Simulation summary

triclinic Ba2Cu2VF12 (P-1); r2SCAN+U; distance between the nearest vanadium and fluorine atoms 1.80 Å; distance between the nearest copper and fluorine atoms 1.86 Å; distance between the nearest barium and fluorine atoms 2.71 Å
orthorhombic FeCo14Zn (Amm2); r²SCAN; nearest-neighbour spacing d(Co–Co) 2.44 Å; distance between the nearest cobalt and zinc atoms 2.48 Å; distance between the nearest iron and cobalt atoms 2.49 Å
tetragonal SrLaScO4 (I4mm); r²SCAN; distance between the nearest scandium and oxygen atoms 2.02 Å; distance between the nearest lanthanum and oxygen atoms 2.30 Å; distance between the nearest strontium and oxygen atoms 2.36 Å
trigonal KNaZrCl6 (P-31c); r2SCAN+rVV10; distance between the nearest zirconium and chlorine atoms 2.48 Å; distance between the nearest sodium and chlorine atoms 2.76 Å; distance between the nearest potassium and chlorine atoms 3.08 Å
C12H11IO4 (P-1); r2SCAN+rVV10; distance between the nearest carbon and hydrogen atoms 1.08 Å; distance between the nearest carbon and oxygen atoms 1.22 Å; nearest-neighbour spacing d(C–C) 1.37 Å; distance between the nearest carbon and iodine atoms 2.09 Å
PrCo2Ge2 (I4/mmm); r²SCAN; distance between the nearest cobalt and germanium atoms 2.35 Å; distance between the nearest praseodymium and germanium atoms 3.21 Å
tetragonal ScNi5As (P4/mmm); r²SCAN; distance between the nearest nickel and arsenic atoms 2.32 Å; nearest-neighbour spacing d(Ni–Ni) 2.61 Å; distance between the nearest scandium and nickel atoms 2.61 Å
Ba2Zn2Sn3 (Cmcm); r²SCAN; nearest-neighbour spacing d(Zn–Zn) 2.65 Å; distance between the nearest zinc and tin atoms 2.73 Å; distance between the nearest barium and zinc atoms 3.39 Å; distance between the nearest barium and tin atoms 3.54 Å